| formula | theory | remark | result |
|---|---|---|---|
| Rh(PF₃)₂ on the (111) surface of rhodium | rev-vdW-DF2 | this method missed its lab check | formation energy relative to Rh(s), HF(g), PH₃(g) and H₂(g) -4.75 eV |
| CH₃CCHC(CH₂)O on the (321) surface of molybdenum | optB88-vdW//rev-vdW-DF2 | the same calculation in rev-vdW-DF2 missed its lab check | E_form (ref. CH₄(g), H₂O(g), H₂(g)) 2.68 eV |